Simulation summary

Task: estimate the r²SCAN result for orthorhombic In4LaMn (Pmma).
Answer: average volume of lanthanum atoms by Bader partitioning 25.4 Å^3, average volume of manganese atoms by Bader partitioning 16.6 Å^3 and average volume of indium atoms by Bader partitioning 26.2 Å^3

Q: What does r²SCAN give for tetragonal Cu3Mg5 (P4/mmm)?
A: The bulk modulus is 61 GPa.

Task: estimate the r2SCAN+U result for monoclinic MnNa2O2 (C2/c).
Answer: splitting between the top valence band and the next same-spin band 0.00 eV

Task: estimate the r2SCAN+rVV10 result for orthorhombic CsI5Ra2 (Immm).
Answer: electron effective mass along the b axis 0.57 mₑ, electron effective mass along [100] 0.60 mₑ and electron effective mass me* along the c direction 0.97 mₑ